Calculated properties

Crystal & Symmetry & Theory & Remark & Energy of mixing ΔE$_{mix}$ (reference states: FeC$_2$N$_2$S$_2$ and FeC$_2$N$_2$Se$_2$, both in space group C2/m) [meV per atom] \\
\hline
FeC$_2$N$_2$SeS & #8 & PBEsol+SOC & not the ground state; doubtful: it includes the strain energy of another functional's geometry & 1.598 \\